{"formula": "BaGaGe", "sg": "P6_3/mmc, No. 194", "case": "r2SCAN lattice parameters and atomic positions", "xc": "LAK", "G/A (ballistic) across (0001) [×10¹⁵ S/m²]": 0.271, "G/A (ballistic) across (10-10) [×10¹⁵ S/m²]": 0.291, "G/A (ballistic) across (11-20) [×10¹⁵ S/m²]": 0.289, "G/A (ballistic) across (10-11) [×10¹⁵ S/m²]": 0.291}
{"formula": "Mo3Pt2N", "sg": "P4132", "case": "r2SCAN structure", "xc": "DFT-HSE06", "G/A (ballistic) across (001) [×10¹⁵ S/m²]": 0.105, "G/A (ballistic) across (110) [×10¹⁵ S/m²]": 0.101, "G/A (ballistic) across (111) [×10¹⁵ S/m²]": 0.103}